Calculated properties

hybrid DFT (HSE06) predicts that Pb2Sn2Se2STe (Cm, no. 8) (biaxially strained by +1% in the (001) plane) has a lattice constant a of 14.58 Å, a lattice constant b of 4.367 Å, a lattice constant c of 7.440 Å, a density of 6.878 g/cm³, a shortest distance from Pb to its first shell of neighbours of 2.905 Å and a longest distance from Pb to its first shell of neighbours of 3.340 Å.
r2SCAN+SOC gives Zr4RhCu (Cmmm, no. 65) a density of states within about 0.2 eV of the Fermi level of 0.540 states/eV per atom.